r2SCAN+rVV10 predicts that the reaction O-H* + Ru(tmm)(CO)3 → O-Ru(CO)3(tmm·H)* (Ru(tmm)(CO)3 = tricarbonyl(trimethylenemethane)ruthenium) at a full inhibitor layer of pyridine (bound by pyridine + H* → C5H6N*; 1.4 per nm²) on amorphous TiO$_2$ film surface with an areal OH density of 4.1/nm² (surface cell area 1.46 nm²) (remark: not checked against measurements; a higher saddle may lie on the way; an unconfirmed saddle; one patch of a glass that a learned potential made; the reference layer relaxed to a lower form) has a transition-state energy (relative to the separated reactants) of 0.28 eV, an activation barrier (from the adsorbed state) of 1.02 eV and a shift of the transition-state energy by the inhibitor (inhibited less uninhibited surface, each at its best site) of -0.01 eV.